According to rev-vdW-DF2, CF3I/Cu(111), clean surface (coverage 1.14 per nm², intact) has a shortest bond from adsorbate I to surface Cu of 2.72 Å.